DFT results

Calculations on the oxidative addition Ru(CH$_{2}$CHCH$_{2}$)$_{2}$(g) + Si$_{2}$H$_{6}$(g) → Ru(CH$_{2}$CHCH$_{2}$)$_{2}$(SiH$_{3}$)$_{2}$(g) with ωB97X-D3(BJ) yield a q(Ru) (Hirshfeld, reactant 1) of 0.36 e, a Si-Si bond length (reacting bond, second reactant) of 2.33 Å, a Si–Si Mayer BO (reacting bond of reactant 2) of 0.95 and a Hirshfeld partial charge on Si at the reaction site of the second reactant of 0.2 e.